Simulation summary

bare NiO(100), etch step CH2F2(g) → CH2F (on 1 Ni and 1 O) + F (on 1 Ni) (CH2F2 breaking its C-F bond), 1.38 nm² cell
functional: RPBE//r2SCAN+rVV10
remark: not checked against measurements; a lower path may exist; no Hubbard U
intrinsic activation energy (relative to the adsorbed reactant): 2.13 eV
E<sub>TS</sub> relative to the separated reactants: 2.40 eV
E<sub>a</sub>,rev: 1.96 eV
overall activation energy, taken as the largest climb from any state to a later one: 2.40 eV

4H-SiC, pair made of a vanadium dopant on a silicon site and a phosphorus dopant on a carbon site, 4H polytype, charge +2, C3v symmetry, atom: the defect's P, with 3 Si and 1 V as neighbours
functional: RPBE at r2SCAN's lattice
highest single-atom vibrational wavenumber with all other atoms frozen: 437 cm-1

tetragonal WSi<sub>2</sub>(110) ∥ 3C-SiC(111) (Si-terminated) coincidence interface with Mn on an W site, interfacial solute density of one atom per 0.71 nm², 4:9 surface cells in coincidence at 0.2°, SiC side strained by -1.7% and -2.5%
functional: r²SCAN
remark: this method missed its lab check; an idealized interface, with no sites tried inside the SiC
effect of solute on work of separation, per solute atom, Rice-Wang (positive = cohesion-enhancing, negative = embrittling), WSi<sub>2</sub>-side fracture surface carrying the solute: -0.42 eV
shift in the work of separation per unit interface area due to segregation, for cleavage leaving the solute on WSi<sub>2</sub>: -0.09 J/m²

m-HfO<sub>2</sub>, silver in an interstitial position, charge 0, spin 1/2, about C1 symmetry, nucleus: O with 4 Hf at 2.11 to 2.32 Å, 2.9 Å from the atom with the most spin
functional: HSE
remark: this charge is never the stable one
isotropic hyperfine interaction with the oxygen-17 nucleus: -14.0 MHz
axial component of the ¹⁷O hyperfine tensor, (A∥ − A<sub>iso</sub>)/2: -7.17 MHz
C<sub>Q</sub>(¹⁷O): 0.52 MHz
quadrupolar asymmetry parameter η<sub>Q</sub>: 0.38
Voronoi atomic spin population ρ: 0.066 electrons
s-orbital spin population in the atom's PAW sphere: 0.002 electrons

hexagonal CdS, lead dopant on a cadmium site
functional: DD-RSH-CAM
d<sub>NN</sub>(Pb–S) at q = +2: 2.48 angstrom
lead displacement from the lattice site in the +2 charge state: 0.03 angstrom
d<sub>NN</sub>(Pb–S) at q = +1: 2.65 angstrom
lead displacement from the lattice site in the +1 charge state: 0.03 angstrom

γ-InSe (R3m) with N on 2% of the Se sites (3.4×10²⁰ cm⁻³), bulk layered crystal, periodic array of neutral dopants, site beside 3 In (in its layer's lower half, along z), at the undoped r2SCAN+rVV10 lattice, site symmetry 3m, no spin-orbit coupling
functional: TASK on r2SCAN+rVV10 geometries
remark: not checked against measurements; another form is close in energy, and other methods may prefer it; its carriers are neither clearly free nor bound
theoretical gap between occupied and unoccupied bands of the doped supercell at the sampled k-points: 0.089 eV

cleavage of CH<sub>3</sub>CH(CH<sub>3</sub>)NC(CH<sub>2</sub>)NCH(CH<sub>3</sub>)CH<sub>3</sub>* into CH<sub>3</sub>CH(CH<sub>3</sub>)NC(CH<sub>2</sub>)NC(CH<sub>3</sub>)CH<sub>3</sub>* and H* on Al/Cu-terminated η2-CuAl(001) (setting with b shortest and a longest)
functional: optB88-vdW//rev-vdW-DF2
remark: the same calculation in rev-vdW-DF2 missed its lab check
activation energy from the adsorbed reactant: 1.24 eV

SiH<sub>3</sub>CH<sub>3</sub> adsorbed at 9.7 CO nm⁻² precoverage on the Si-terminated tetragonal MoSi<sub>2</sub>(112) surface, 1.24 nm² of surface per periodic cell
functional: rev-vdW-DF2
remark: this method missed its lab check on clean surfaces; the surface itself rearranges; the layer rearranges into a lower form than its reference; an adsorbed state may be short-lived; the layer has a lower arrangement that the search missed; may include a further rebuilding of the surface
ΔE<sub>ads</sub> (negative for stable adsorption): -0.49 eV
E<sub>ads</sub> − E<sub>ads</sub>(clean surface), positive if weaker: -0.18 eV

hydroxylated α-cristobalite SiO<sub>2</sub>(101) (single silanols, 4.9 OH/nm²), band of the antisymmetric deformation of CH3 bonded to C (mixed with the scissor of CH2 bonded to C and N; 4 modes per cell) at the reacting site after the step O-SiMe3* + SiH2(NEt2)2 → O-SiH2(NEt2)* + SiMe3(NEt2) (earlier: SiMe3(NMe2) binds at O-H and loses NMe2 as HNMe2), cell covering 1.6 square nanometres
functional: r2SCAN+rVV10
remark: the product may have lower forms
contribution of the assigned motion to the band: 73 %

MgZnO<sub>2</sub> (space group Pmc2<sub>1</sub>, No. 26), indium dopant on a magnesium site, chemically ordered alloy
functional: r²SCAN
number of singly occupied orbitals in the +1 charge state: 0.0
number of singly occupied orbitals in the 0 charge state: 1

monoclinic Ga<sub>2</sub>O<sub>3</sub>, zinc–sulfur defect pair (Zn<sub>Ga</sub>–S<sub>O</sub>), lowest-energy configuration for each charge state
functional: HSE
remark: not checked against measurements
lowest principal value of the elastic dipole tensor for q = -1, E<sub>F</sub> = E<sub>VBM</sub> (positive = expansive): 12.2 eV
elastic dipole tensor, middle principal component, q = -1, E<sub>F</sub> at VBM, positive if the defect expands the lattice: 15.6 eV
largest principal value of the elastic dipole tensor in charge state -1 with the Fermi level at the VBM (positive for lattice expansion): 18.5 eV

zinc-blende GaAs (space group F-43m), interstitial Ni, charge 0, atom: As with 1 Ni at 2.39 Å and 4 Ga at 2.44 to 2.52 Å, 2.4 Å from the defect
functional: HSE06 ΔSCF on r2SCAN geometries
remark: such values missed their lab check; one k-point can split like atoms by about 0.3 eV
As 3d binding energy shift with respect to the pristine bulk: -0.08 eV

F/H-terminated GaN(10-10) (one F per surface Ga, one H per surface N), etch step *NH + HF(g) → F (on 1 Ga) + *NH-H (HF splitting its H-F bond), computational cell spanning 0.99 nm² in the surface plane
functional: HSE06-D3(BJ)//r2SCAN+rVV10
remark: the product has a lower form
theoretical electronic band gap of the product-adsorbed thin slab, with surface states included: 3.86 eV

Si(110) surface with all other sites capped by H, gain peak (mostly the Si-H stretch of SiH bonded to Ge and two Si) in the infrared difference spectrum (after less before, reacting groups only, field normal to the surface, 20 cm-1 line width) of the step SiH2Cl* → SiH* + HCl(g) (at two bonded surface atoms (Ge-SiH2Cl and Ge-H)), cell covering 1.3 square nanometres
functional: r2SCAN+rVV10
remark: not checked against measurements; the product may have lower forms
IR intensity gained per cell (single-line equivalent at equal height): 3.9 km/mol

bare Al(111), band of the rock of CH2 bonded to C and Ru (mixed with the rock of CH3 bonded to C; twist of CH2 bonded to C and Ru; the lower in wavenumber of 2 such; one mode per cell) at the reacting site after the step Ru(dmbd)(CO)3 → Ru(dmbd)(CO)2* + CO* (dmbd = 2,3-dimethylbutadiene), 1.1 nm² cell
functional: rev-vdW-DF2
remark: such values missed their lab check in r2SCAN+rVV10; the product may have lower forms
ν̃_harm: 984 cm-1

Al4Sb3As (space group P-43m), interstitial Ti, an ordered alloy
functional: HSE
remark: a lower state may be missing; this method missed its lab check on levels
E<sub>ZPL</sub> (electron capture, initial charge +2): 0.99 eV
reorganization energy for electron capture by the q = +2 defect: 0.09 eV
free-to-bound emission peak (radiative electron capture, initial q = +2): 0.90 eV
emission linewidth at 300 K for electron capture by the +2 charge state: 0.16 eV

F diffusion into the Al-terminated Al<sub>3</sub>Ti(110) surface, 1.4 F/nm², most stable site at depth ≤ 2.15 Å → most stable site at 2.15–5 Å depth
functional: BEEF-vdW + harmonic transition-state theory on rescaled rev-vdW-DF2 geometries and vibrations
remark: not checked against measurements
base-10 logarithm of the rate constant in s⁻¹ at 200 °C: 9.1
base-10 logarithm of the rate constant in s⁻¹ at 300 °C: 9.7
base-10 logarithm of the rate constant in s⁻¹ at 400 °C: 10.1

Ti<sub>3</sub>SiC<sub>2</sub> (space group P6<sub>3</sub>/mmc, No. 194), vacancy-mediated migration of platinum, substituting for Si, as a complex with a vacant Si site
functional: PBEsol on r2SCAN geometries
remark: the same calculation in r2SCAN missed its lab check
diffusion activation energy at constant vacancy concentration: 0.69 eV

Ni<sub>2</sub>Si (space group Pnma, No. 62), Ga dissolved, Δμ<sub>i</sub> ≤ 0 and vacancy E<sub>f</sub> ≥ 0 as the only bounds on the rich limits, no limits from other compounds
functional: RPBE on r2SCAN geometries
remark: not checked against measurements; this route is in doubt
equilibrium E<sub>a</sub> for interstitial diffusion from the ground-state site, Ni-rich: 5.52 eV
equilibrium E<sub>a</sub> for interstitial diffusion from the ground-state site, Si-rich: 3.98 eV

m-Hf<sub>0.5</sub>Zr<sub>0.5</sub>O<sub>2</sub> (space group P21/c) with substitutional Al at 6.25% of cation sites and Cl at 3.12% of anion sites, relaxed lattice parameters and positions (zero stress), one Hf<sub>15</sub>Zr<sub>15</sub>Al<sub>2</sub>O<sub>62</sub>Cl<sub>2</sub> SQS, no configurational averaging
functional: r2SCAN+rVV10
remark: not checked against measurements
bulk modulus (Voigt–Reuss–Hill average): 215 GPa
shear modulus (Voigt–Reuss–Hill average): 78 GPa

wurtzite AlN (space group P6<sub>3</sub>mc, No. 186), molybdenum dopant on an aluminum site, charge state +2, total spin 1/2, point group approx. Cs
functional: PBEsol on HSE06 geometries
total aluminum spin population: 0.09 electrons
total molybdenum spin population: 0.70 electrons
total nitrogen spin population: 0.21 electrons

a-In–Ga–Zn–O with cation ratio In:Ga:Zn = 1:4:1, Ga atom (bonded to 5 O at 1.87 to 2.10 Å), defect-free, melt-quenched sample 5
functional: LAK on r2SCAN geometries
remark: such values missed their lab check; a learned potential made the glass
⁷¹Ga quadrupolar coupling constant C_Q: 15.5 MHz

gas-phase reaction Pt(CH<sub>2</sub>CHCH<sub>2</sub>)<sub>2</sub> + SiH<sub>3</sub>N(CH<sub>3</sub>)<sub>2</sub> → Pt(CH<sub>2</sub>CHCH<sub>2</sub>)(N(CH<sub>3</sub>)<sub>2</sub>) + SiH<sub>3</sub>CH<sub>2</sub>CHCH<sub>2</sub>
functional: transition-state theory with Eckart tunneling on ωB97M-V//ωB97X-D3(BJ)
remark: not checked against measurements
log10 of the high-pressure-limit rate constant (cm³ molecule⁻¹ s⁻¹) at 100 °C: -29.9
log10 of the high-pressure-limit rate constant (cm³ molecule⁻¹ s⁻¹) at 200 °C: -27.1
log10 of the high-pressure-limit rate constant (cm³ molecule⁻¹ s⁻¹) at 300 °C: -25.2
log10 of the high-pressure-limit rate constant (cm³ molecule⁻¹ s⁻¹) at 400 °C: -23.9

excess Mo atom in non-crystalline Ta<sub>3</sub>N<sub>5</sub>, charge state q = +2, electron chemical potential at midgap, average over the cells' most stable sites
functional: DD-PBE0 on r2SCAN geometries
remark: not checked against measurements; a learned potential made the glass
insertion energy relative to an isolated Mo atom: -7.37 eV

clean Ni(111), ordered monolayer of the thiol C11H24OS (R-SH → RS* + ½ H2, R = 11-hydroxyundecyl), packing density 5.5 molecules/nm², 2 per supercell
functional: rev-vdW-DF2
remark: not checked against measurements; uncertain by about 0.2 μB
spin moment of the ferromagnetic slab after coating minus that before: -0.3 μB per molecule

ZrO<sub>2</sub> + 6.25 at.% Ge + 6.25 at.% Ti (cation basis), orthorhombic Pbca, antipolar, relaxed lattice parameters and positions (zero stress), one Zr<sub>28</sub>Ge<sub>2</sub>Ti<sub>2</sub>O<sub>64</sub> SQS, no configurational averaging
functional: r2SCAN+rVV10
effective coordination number of Ge: 5.3
average length of bonds to Ge: 1.918 angstrom
effective coordination number of Zr: 6.8
average length of bonds to Zr: 2.144 angstrom
effective coordination number of Ti: 6.0
average length of bonds to Ti: 2.019 angstrom

hexagonal La<sub>2</sub>O<sub>3</sub>, nitrogen–nitrogen defect pair (N<sub>O</sub>–N<sub>O</sub>), charge +3, spin 1/2, on the O site with 4 La at a mean 2.39 Å and the O site with 4 La at a mean 2.39 Å, about Ci symmetry, nucleus: O with 4 La at 2.37 to 2.45 Å, 2.86 Å from the atom with the most spin, mean of 2 alike
functional: HSE
principal component of A(¹⁷O) with the smallest absolute value: -1.09 MHz
intermediate-magnitude principal value of the ¹⁷O hyperfine tensor: -1.27 MHz
largest-magnitude principal value of the ¹⁷O hyperfine tensor: -6.68 MHz
core contribution to the ¹⁷O Fermi contact term: 1.33 MHz

Ti2CN (space group I41/amd), Mg migration by the interstitial mechanism, an ordered alloy
functional: PBEsol on r2SCAN geometries
remark: not checked against measurements
migration barrier E<sub>m</sub> (∥ [100]): 1.07 eV
3D migration barrier: 1.33 eV
solution energy at the highest saddle point, relative to bulk Mg: 10.03 eV

HfSiO<sub>4</sub> (space group I4<sub>1</sub>/amd, No. 141), nitrogen–fluorine defect pair (N<sub>O</sub>–F<sub>O</sub>), charge -1, spin 1/2, about Cs symmetry, nucleus: O with 1 Si at 1.65 Å and 2 Hf at 2.08 to 2.25 Å, 1.65 Å from the atom with the most spin, mean of 2 alike
functional: PBEsol on HSE06 geometries
remark: this charge is never the stable one
isotropic hyperfine interaction with the oxygen-17 nucleus: -32.1 MHz
axial component of the ¹⁷O hyperfine tensor, (A∥ − A<sub>iso</sub>)/2: -6.43 MHz
Voronoi atomic spin population ρ: 0.046 electrons

Si0.5Ge0.5(100)-(2×1), with one Cl on each dimer atom, etch step (*Si)SiCl3 + H(g) → *Si• + SiHCl3(g) (H• breaking the last Si-Si back bond; once the site has reacted with 2 Cl2), at a site where one Si atom starts bonded to Cl at 2.05, Cl at 2.06, Cl at 2.06, Si at 2.46 Å, 1.22 nm² cell
functional: r2SCAN+rVV10
remark: includes the strain of a crowded layer; one random arrangement of the alloy; the saddle covers only part of the step
ZPE correction to E<sub>a</sub> (from the adsorbed state): 0.03 eV
ΔZPE‡ (separated reactants → TS): 0.06 eV

free-standing (201) slab of antipolar orthorhombic (Pbca) ZrO<sub>2</sub> with 8 cation layers, indexed with a = 10.1 Å, b = 5.3 Å, c = 5.1 Å, coverage of 6 H<sub>2</sub>O per 75 Å² on each surface
functional: r2SCAN on r2SCAN+rVV10 geometries
remark: not checked against measurements
E − E<sub>ref</sub> (ref.: bulk monoclinic P21/c with isolated H<sub>2</sub>O at 0 K): 0.4 meV per cation
total energy of the corresponding bulk phase relative to the bulk m-phase (P21/c): 39.8 meV per cation

InP (space group F-43m, No. 216), As_In at the In core of the 30° Shockley partial dislocation, Burgers vector 1/6⟨112⟩, line along ⟨110⟩, glide plane (111), core structure: glide set, with its core atoms paired along the line, one defect per 16.7 Å of line
functional: r²SCAN
remark: not checked against measurements
+2/+1 charge-state transition energy in the bulk crystal, away from the dislocation, referenced to the bulk valence band edge: 0.32 eV
+1/0 charge-state transition energy in the bulk crystal, away from the dislocation, referenced to the bulk valence band edge: 0.64 eV